First-principles data

optB88-vdW//rev-vdW-DF2 gives BH$_2$F/Rh(111) (remark: the same calculation in rev-vdW-DF2 missed its lab check; some starts fell apart, so it may be short-lived) a chemisorption or physisorption energy (negative if bound) of -0.14 eV and an energy of formation from BH$_3$(g), HF(g) and H$_2$(g) of -1.60 eV. RPBE on r2SCAN geometries predicts that Ru migration by the vacancy mechanism in Ru (P63/mmc) (self-diffusion) (remark: not checked against measurements) has a 3D migration barrier of 2.15 eV. DFT-r2SCAN predicts that an O vacancy defect complexed with H in an interstitial position in ZnO (net magnetization 0 μB (q = +3), 1 μB (q = +2), metastable geometry for q = +2) (remark: one charge is never the lowest (negative U); the pair isn't bound at some charges) has a generalized coordinate change ΔQ, charge states +3/+2 of 6.25 amu^½ Å and a largest atom displacement on changing charge state, +3/+2 of 0.44 angstrom. rev-vdW-DF2//r2SCAN+rVV10 gives the reaction Hf(NMe2)4 → C8H23HfN4* + H* (by C-H scission; Hf(NMe2)4 = tetrakis(dimethylamido)hafnium) at a full inhibitor layer of acetic acid (bound by AcOH → C2H3O2* + ½ H2; 6.8 per nm²), less one molecule per cell, on bare (0001) face of cobalt (simulation cell cross-section 1.47 nm²) (remark: not checked against measurements; an unconfirmed saddle) a transition-state energy referenced to the reactants at infinite separation of 0.86 eV and an activation barrier relative to the adsorbed state of 1.59 eV. DFT-PBEsol predicts that Si substituting for Ru at the Σ3 (112)[1-10] symmetric tilt grain boundary in CsCl-type RuAl (one solute atom per 0.87 nm²) (remark: not checked against measurements) has a min E$_{seg}$ vs. substitutional solute in bulk RuAl (E$_{seg}$ < 0: segregation favored) of -0.89 eV. DFT-HSE06 gives an Al-for-Si substitution complexed with F in an interstitial position in low quartz (SiO$_2$) (charge +1, spin 1/2, about C1 symmetry, nucleus: O with 2 Si at 1.60 to 1.63 Å, 2.52 Å from the atom with the most spin) (remark: a lower, rearranged state exists; HSE06, which gave the structure, may spread the hole too far) a p-projected spin magnetization within the atom's PAW sphere of 0.089 electrons. DFT-PBEsol gives the band of the bend of SiH bonded to three Si (4 modes per cell) at the reacting site before the step SiH2Cl2(g) → SiH2Cl* + Cl* (at two bonded surface atoms (bare Ge and bare Ge)) on H-terminated Si(110) (apart from the reaction site) (supercell cross-section 1.3 nm²) (remark: not checked against measurements; rough, from few k-points) an IR intensity per cell summed over both in-plane directions of 1200 km/mol. RPBE//rev-vdW-DF2 predicts that the dissociation of adsorbed MoO$_2$Cl$_2$ into adsorbed MoOCl$_2$ and O on O-precovered Mo(110) (10.7 O atoms per nm²) (cell cross-section 1.12 nm^2) (remark: the layer rearranges into a higher form than its reference, and a lower one may exist; an adsorbed state may be short-lived; it may split as it lands; the layer has a lower arrangement that the search missed; the barrier may be far too high, as the path may not begin at the reactant's lowest pose) has a forward barrier E$_a$,fwd, referenced to the adsorbed reactant of 0.50 eV. DFT-r2SCAN gives an O atom (bonded to 2 In and 1 Ga; 3.15 Å from the defect) at an O vacancy (charge 0; the missing O was bonded to 1 In and 2 Ga; nearest metals Ga at 1.5 Å, Ga at 1.7 Å, In at 2.4 Å, In at 3.2 Å and Ga at 3.6 Å) in amorphous InGaZnO4 (cooled at 3 K/ps) (remark: such values missed their lab check; a learned potential made the glass) a ¹⁷O quadrupolar coupling constant C_Q of 5.47 MHz and an asymmetry η$_Q$ of the quadrupole coupling tensor of 0.39. LC-ωPBE-D3(BJ)/SMD//B3LYP-D4 predicts that hydrolysis of the Si–Ge bond in the SiGe cluster model SiH$_2$(OH)-Ge(SiH$_3$)$_3$ by H2O in aqueous solution (model with 3 extra explicit waters, reacting associatively in pure water) (remark: this method missed its lab check) has a Gibbs free energy of association of the separated reactants into the reactant complex at 25 °C of 14.1 kJ mol⁻¹, a free energy of intermediate 1 (adduct) at 25 °C with respect to the separated reactants of 52.3 kJ mol⁻¹, a Gibbs free energy of TS2 (Si–Ge bond cleavage with H transfer) relative to the separated reactants at 25 °C of 74.2 kJ mol⁻¹, a ΔG of the second intermediate vs. separated reactants (bond broken, new group bound to the center, 25 °C) of 52.6 kJ mol⁻¹, a ΔG‡ for H transfer via TS3 measured from the separated reactants at 25 °C of 54.5 kJ mol⁻¹ and a G(product complex) − G(separated reactants) at 25 °C of -51.5 kJ mol⁻¹. transition-state theory on r2SCAN+rVV10 gives the reaction N-H* + Ru(EtCp)2 → N-Ru(EtCp)* + EtCpH (Ru(EtCp)2 = bis(ethylcyclopentadienyl)ruthenium) at a full inhibitor layer of 1,2,4-triazole (bound by triazole + NH2* → C2H2N3* + NH3; 3.4 per nm²) on amorphous Si$_3$N$_4$ surface with 4.3 NH$_2$ nm⁻² and 4.3 NH nm⁻² (supercell area 1.16 nm², p$_{gas}$ = 10 Pa) (remark: not checked against measurements; its edge-sharing tetrahedra may be unusually reactive; one patch of a glass that a learned potential made; the slab has a lower form; with estimated vibrations) a log10 of the net rate per site in s⁻¹ at 150 °C, ignoring competing reactions of -28.8, a log10 of the net rate per site in s⁻¹ at 250 °C, ignoring competing reactions of -23.6 and a log10 of the net rate per site in s⁻¹ at 350 °C, ignoring competing reactions of -20.0. r2SCAN+rVV10 predicts that the reaction MoF6 → MoF5* + F* at a full inhibitor layer of acetylacetone (enol) (bound by Hacac → C5H7O2* + ½ H2; 2.7 per nm²) on bare (110) face of tungsten (simulation cell cross-section 1.48 nm²) (remark: the inhibitors move aside, over an unknown barrier) has a q$_{Bader}$ of the reacting W atom at the transition state of 0.16 e, a q$_{Bader}$ of the reacting Mo atom at the transition state of 2.38 e and a q$_{Bader}$ of the reacting F atom at the transition state of -0.72 e. DFT-HSE06 gives an adatom of Ti on free-standing monolayer 1T-PtSe2 (remark: such values missed their lab check) a (2+/+) CTL above the VBM of -0.18 eV, a (2+/+) CTL below the CBM of 2.16 eV and an absolute (+2/+1) transition level (vacuum level = 0) of -6.31 eV. rev-vdW-DF2 gives a single Al_Si defect in the first atomic layer of Co/Si-terminated CoSi(100) (remark: this method missed its lab check on pure metals) a segregation energy ΔE$_{seg}$ referenced to a like site 4.4 Å beneath the surface (negative values favour this site) of 0.12 eV. DFT-r2SCAN gives Ta in an interstitial position in monoclinic HfO$_2$ (overall spin moment 0 μB when the defect charge is +3, 1 μB when it is +2) (remark: the spin is unsure; a lower electronic state was found; the host also self-traps holes; such energies were too low in their lab check) an E$_{em}$ for hole capture at q = +2 (vertical, if radiative) of 1.70 eV and a vertical photoionisation energy for hole release from charge state +3 of 3.48 eV. r2SCAN+rVV10 predicts that wurtzite AlN with Y on 33.3% of the cation sites (stress-free, one quasi-random Al32Y16N48 cell) has a (Z*$_{11}$ + Z*$_{22}$)/2 of Al, mean, with axis 3 along c of 2.62 e, a mean Z*$_{33}$ of Al (3 ∥ c) of 2.72 e, a (Z*$_{11}$ + Z*$_{22}$)/2 of Y, mean, with axis 3 along c of 3.19 e, a mean Z*$_{33}$ of Y (3 ∥ c) of 3.35 e, a (Z*$_{11}$ + Z*$_{22}$)/2 of N, mean, with axis 3 along c of -2.81 e and a mean Z*$_{33}$ of N (3 ∥ c) of -2.93 e. scalar-relativistic r2SCAN predicts that the isolated neutral Mn–W diatomic system (energetically most favorable electronic state identified) has a highest occupied one-electron energy level at an internuclear separation of 0.3 Å of -5.14 eV, a highest occupied one-electron energy level at an internuclear separation of 0.35 Å of -6.69 eV, a highest occupied one-electron energy level at an internuclear separation of 0.4 Å of -5.35 eV, a highest occupied one-electron energy level at an internuclear separation of 0.45 Å of -4.19 eV, a highest occupied one-electron energy level at an internuclear separation of 0.5 Å of -3.92 eV and a highest occupied one-electron energy level at an internuclear separation of 0.6 Å of -2.65 eV. transition-state theory with Eckart tunneling on r2SCAN-D4//ωB97X-D3(BJ) gives the gas-phase ligand exchange Al(C2H5)3 + Si2H6 → AlH(C2H5)2 + CH3CH2SiH2SiH3 (remark: not checked against measurements) a log10 k$_{HPL}$ at 100 °C (k in cm³/molecule/s) of -25.8, a log10 k$_{HPL}$ at 200 °C (k in cm³/molecule/s) of -23.6, a log10 k$_{HPL}$ at 300 °C (k in cm³/molecule/s) of -22.1 and a log10 k$_{HPL}$ at 400 °C (k in cm³/molecule/s) of -21.0. r2SCAN+rVV10 predicts that Pca2₁ HfO$_2$ with Y on 12.5% and Nb on 12.5% of the cation sites (stress-free, Hf$_{24}$Y$_4$Nb$_4$O$_{64}$ SQS supercell, one configuration) has a density ρ of 9.335 g/cm3 and an effective polar optical phonon frequency of 296 1/cm. transition-state theory on r2SCAN+rVV10 predicts that the reaction Ge2H6(g) → Ge2H5* + H* (dissociative adsorption; Ge2H5 goes to the Ge atom and H to the Si atom) at the two atoms of one dimer (bare Si and bare Ge) on clean Si(001)-(2×1) (periodic surface cell, 2.36 nm²) (remark: this method missed its lab check on barriers; a barrierless path may exist) has a decadic logarithm of the rate per available site in 1/s, from the gas phase over the barrier, at 1 Torr and 400 °C of 3.7, a decadic logarithm of the rate per available site in 1/s, from the gas phase over the barrier, at 1 Torr and 600 °C of 3.2, a decadic logarithm of the rate per available site in 1/s, from the gas phase over the barrier, at 1 Torr and 800 °C of 2.9, a decadic logarithm of the rate per available site in 1/s, from the gas phase over the barrier, at 1 Torr and 1000 °C of 2.8, a log10 of the rate constant in s⁻¹ from the adsorbed state at 400 °C of 9.5 and a log10 of the rate constant in s⁻¹ from the adsorbed state at 600 °C of 10.1. RPBE//rev-vdW-DF2 predicts that the reaction CH3NH2* → CH3* + NH2* on Ni/Si-terminated NiSi(010) (axes b < a < c) has a forward barrier E$_a$,fwd, referenced to the adsorbed reactant of 2.00 eV and an energy of the activated complex relative to the reactant in the gas phase of 1.25 eV. r2SCAN+rVV10 gives Hf/1H-WS$_2$ monolayer with one upper-face S monovacancy (one Hf atom, no substrate) (adsorbed from above, 80-atom sheet supercell) a HOMO energy relative to the vacuum level on the atom's side of -5.29 eV and an E$_{LUMO}$ vs. vacuum level on the side with the atom of -3.64 eV. HSE06 on r2SCAN+rVV10 geometries gives Ca-Si co-doped wurtzite GaN with 16.7% Ca and 16.7% Si on the cation sites ((0001) film, in-plane biaxial strain +2%, a single quasi-random Ga$_{32}$Ca$_8$Si$_8$N$_{48}$ configuration) (remark: this method missed its lab check) a calculated bandgap energy (counting any defect levels) of 2.51 eV. rev-vdW-DF2 gives substitutional Se on the S site in freestanding GaS monolayer (remark: such values missed their lab check) a (0/2-) CTL above the VBM of 3.24 eV, a (0/2-) CTL below the CBM of -0.81 eV and an absolute (0/-2) transition level (vacuum level = 0) of -3.21 eV. r2SCAN+rVV10 gives the reaction Y-O + HF → Y-F + H-O of one molecule with one Y-O bond in non-crystalline Y$_2$O$_3$ (at one 2.25 Å bond picked as typical, with the attacked Y bonded to 6 O, and the leaving O to 4 Y at angles of 97°, 100° and 149° to the bond, in the product) (remark: a learned potential made the glass; other bonds change too; the molecule falls apart with no barrier; the attacked bond doesn't fully break) a distance between the attacked Y and the leaving O of 2.27 angstrom, an Y–F distance (attacked atom to the molecule's F) of 2.54 angstrom, a separation between the incoming molecule's F and the transferred H of 3.82 angstrom and an O(leaving)–H(transferred) distance of 1.00 angstrom. PBE0-D3(BJ)//ωB97X-D3(BJ) gives gas-phase AlF(NH$_2$)⁺ production via e⁻ + AlF(NH$_2$)$_2$ → AlF(NH$_2$)⁺ + NH$_2$ + 2e⁻ (remark: not checked against measurements) a 0 K thermochemical threshold energy of 12.09 eV. DFT-HSE06 predicts that near-interface regular Hf–O bond, a-HfO$_2$ on a-SiO$_2$ (2.1 Å into the amorphous HfO2 from interface 1, total charge 0, reaction: Hf-O + HF → Hf-F + H-O) (remark: one path at one site in one model; not checked against measurements) has an energy barrier from the initial state to the transition state of 1.17 eV. HSE06 ΔSCF on r2SCAN+rVV10 geometries predicts that a surface O atom (bonded to 2 Al, and to B of the adsorbate; 0.4 Å above the adsorbate-free surface's top heavy atom) beside intact adsorbed BCl3 on pristine α-Al$_2$O$_3$(0001) (surface coverage 0.73 nm⁻²) (remark: its lab check passed, but had no case like this; at best metastable, as a reacted form is lower; a bond of the surface opens) has an O 1s BE (vs. E$_{vac}$ of the adsorbate-free surface, one-point calibration to experiment) of 537.45 eV and a ΔE$_B$(O 1s) relative to the substrate line of 2.22 eV. scalar-relativistic CCSD(T) predicts that the isolated neutral K–Tl diatomic system (lowest state found, E(AB) − E(A) − E(B)) (remark: not checked against measurements; lacks spin-orbit coupling, which matters here) has an interaction energy at a separation of 1.6 Å of 20.19 eV, an interaction energy at a separation of 1.8 Å of 10.40 eV, an interaction energy at a separation of 2 Å of 5.391 eV, an interaction energy at a separation of 2.2 Å of 2.746 eV, an interaction energy at a separation of 2.4 Å of 1.348 eV and an interaction energy at a separation of 2.6 Å of 0.636 eV. ωB97M-V/SMD//B3LYP-D4 predicts that H$_2$O$_2$ + Ti(OH)$_3$(OHf(OH)$_3$) → Hf(OH)$_3$(OOH) + Ti(OH)$_4$ (in water) (1 mol dm⁻³ in pure water, undissociated forms, no explicit solvent) (remark: checked against only a few measurements) has a change in Gibbs energy on reaction at 25 °C of 11.7 kJ mol⁻¹ and an electronic energy of reaction of 26.5 kJ mol⁻¹. HISS gives a N3≡Si• dangling bond near the Si$_3$N$_4$/GaN polar-face interfaces (5.1 Å into the amorphous Si3N4 from interface 2, the N face, (000-1), of GaN against Si3N4, total charge 0, reaction: Si• + HF → Si-F + H) (remark: one path at one site in one model; a higher saddle may be missing; more than one step, with one saddle converged; not checked against measurements) an E$_{TS}$ − E$_{FS}$ of 0.77 eV. ωB97M-V//ωB97X-D3(BJ) predicts that gaseous Al(CH2)(CH3)2 has a lowest-energy spin multiplicity of 2.